Compound, Symmetry, System, Method, Remark, Result
"hydroxylated α-Al2O3(0001), with 15.3 bridging OH per nm²", -, "O atom (in C12H27HfO3; bonded to C and Hf; accepting an H bond from O; O-C 1.41 Å, O-Hf 2.01 Å) of the adsorbed product of the step O-H* + Hf(OtBu)4 → O-Hf(OtBu)3* + tBuOH, coverage 0.73 per nm²", r2SCAN ΔSCF on r2SCAN+rVV10 geometries, not checked against measurements; the product may have lower forms, core-level O 1s binding-energy shift (relative to O bonded to C and Hf in gaseous Hf(OtBu)4) -1.88 eV; initial-state part of the O 1s shift (relative to O bonded to C and Hf in gaseous Hf(OtBu)4) -1.15 eV; final-state (screening) part of the O 1s shift (relative to O bonded to C and Hf in gaseous Hf(OtBu)4) -0.73 eV
"H/Si(110) surface, H-covered everywhere but the reaction site", -, "reaction SiH2Cl2(g) → SiH2Cl* + Cl* (dissociative adsorption) at two bonded surface atoms (bare Si and bare Si), 1.25 nm² surface cell", HSE06-D3(BJ)//r2SCAN+rVV10, not checked against measurements, adsorption energy before reaction (negative if bound) -0.52 eV; product energy referenced to the separated reactants -2.46 eV
zirconium thallium carbide MAX phase, -, r2SCAN-optimized geometry, r2SCAN + spin-orbit coupling + Boltzmann transport with a constant relaxation time, the same calculation in r2SCAN missed its lab check on Hall coefficients for a constant mean free path; so anisotropic that a polycrystal's value can lie far from the mean, "ordinary low-field Hall coefficient RH for B ∥ a at 295 K (negative for electrons) 10.2 ×10⁻¹⁰ m³/C; normal Hall coefficient at 295 K in a weak magnetic field parallel to c (negative for n-type conduction) 2.60 ×10⁻¹⁰ m³/C; ordinary RH at 295 K (low-field limit, directional average, negative if electron-like) 7.67 ×10⁻¹⁰ m³/C"
gas-phase EI fragmentation SiClI3 + e⁻ → [SiClI2]⁺ + I + 2e⁻, -, -, PBE0-D3(BJ)//ωB97X-D3(BJ), not checked against measurements, thermodynamic threshold (T = 0 K) 10.33 eV
wurtzite-structure ZnO with 50% of its cation sites occupied by Be, -, "cell and ions relaxed to zero stress, single Zn24Be24O48 SQS cell", r2SCAN, the same calculation in r2SCAN+rVV10 missed its lab check, ion-clamped dielectric constant perpendicular to c 3.52; optical dielectric constant along the c-axis 3.60
gas-phase reaction SnH3F → SnH2F + H, -, -, PBE0-D3(BJ), -, d(Sn-H) to the leaving ligand in the reactant 1.703 Å; sum of Wiberg-Mayer bond orders to the leaving ligand 0.93; relaxed force constant of the dissociating bond 226 N/m; q_Bader(leaving ligand) in the reactant -0.33 e; ΔE_elec for dissociation into unrelaxed fragments 318 kJ mol⁻¹
copper dialuminide, I4/mcm, "substrate-free layer, 2.9 nm thick, parallel to the (100) plane, 29-layer slab, Al-terminated on both sides, outermost Al–Al interlayer spacing 1.09 Å before relaxation", RPBE on rescaled r2SCAN geometries, not checked against measurements, "energy per atom relative to the bulk crystal at 0 K (excess atoms referenced to Al metal) 0.069 eV per atom; nominal-area surface energy γ (0 K, excess atoms at the chemical potential of bulk Al metal) 1.07 J m-2"
the gas-phase dissociative ionization e⁻ + SiH2(OMe) → SiH2 + OCH3⁺ (rearranged) + 2 e⁻, -, -, PBE0-D3(BJ)//ωB97X-D3(BJ), not checked against measurements, thermodynamic threshold (T = 0 K) 11.08 eV
pair of neutral Mg and Cu atoms in vacuum, -, lowest electronic state identified, scalar-relativistic r2SCAN, -, highest occupied molecular orbital energy at a separation of 1.6 Å -3.75 eV; highest occupied molecular orbital energy at a separation of 1.8 Å -3.85 eV; highest occupied molecular orbital energy at a separation of 2 Å -3.95 eV; highest occupied molecular orbital energy at a separation of 2.2 Å -4.05 eV
a free-standing (111) film of 8 cation layers cut from polar orthorhombic (Pca21) Hf0.5Zr0.5O2, -, "polar axis c, Hf and Zr in alternate planes, with 1 × (OH⁻ added on the positive face and H⁺ added on the negative face) per 45 Å² cell", one-shot HSE06 on r2SCAN+rVV10 orbitals and geometries, not checked against measurements; sensitive to the arrangement of H, "ΔIP vs. bare film (bulk VBM reference, mean of both surfaces) -0.61 eV"
gas-phase reaction Ca(dmap)2 → Ca(dmap) + dmap, -, dmap: 1-dimethylamino-2-propoxo, r2SCAN-D4//PBE0-D3(BJ), not checked against measurements, BDE at 298 K 416.3 kJ mol⁻¹
"aqueous conversion of [Ni(C5H7NO4)(H2O)3] (octahedral, triplet, ligand bound by 1 amine N and 2 carboxyl O) to [Ni(C5H7NO4)(H2O)4] (octahedral, triplet, ligand bound by 1 amine N and 1 carboxyl O)", -, "balanced by liquid water; ligand, in any protonation state: L-glutamate", PBE0-D3(BJ)/SMD//B3LYP-D4 with no outer waters, not checked against measurements, standard Gibbs free energy change at 25 °C 26.5 kJ mol⁻¹
amorphous InGaZnO4 of low density (5.53 g/cm³), -, "Zn atom (bonded to 4 O; 2.44 Å from the defect) at an O vacancy holding one H (charge +1; as H on metal; the missing O was bonded to 1 Ga and 2 Zn; nearest metals Ga at 1.7 Å, Zn at 1.8 Å, Zn at 2.4 Å, Zn at 3.3 Å and Zn at 3.4 Å)", r2SCAN, "not checked against measurements; a learned potential made the glass; without the cell's charged background, about 0.2 eV higher per unit of positive charge; with the core hole its sign may differ", "Zn 1s binding energy shift without final-state effects, relative to the Zn average in the defect-free film 0.28 eV; initial-state Zn 1s core-level shift (CLS) from the same atom's binding energy in the pristine structure 0.49 eV"
gas-phase reaction Al(OtBu)3 + H2O → Al(OH)(OtBu)2 + tBuOH, -, -, CCSD(T)//PBE0-D3(BJ), not checked against measurements; the saddle lies below the separated products; the reactants first form a complex; the barrier from the reactants' complex may be much higher, "one-step enthalpic barrier at 298 K, measured from the isolated reactants -59.5 kJ mol⁻¹"
gaseous Fe(allyl)⁻, -, "quintet, anion of: (allyl)iron", r2SCAN-D4//ωB97X-D3(BJ), "the triplet is spin-contaminated, so the true gap may differ much", electronic energy of the triplet state with respect to the quintet state 0.49 eV
polar orthorhombic (space group No. 29) HfO2 co-substituted with Gd (12.5% of cation sites) and Ce (6.25% of cation sites) plus compensating O-site vacancies (3.12% of O sites), -, "fully relaxed (zero stress), one Hf26Gd4Ce2O62 SQS realization, single ferroelectric domain, Voigt axes 1 ∥ long lattice vector and 3 ∥ P counted from fluorite", r2SCAN+rVV10, not checked against measurements; the polar phase is strongly distorted, elastic stiffness C44 74 GPa; elastic stiffness C55 66 GPa; elastic stiffness C66 76 GPa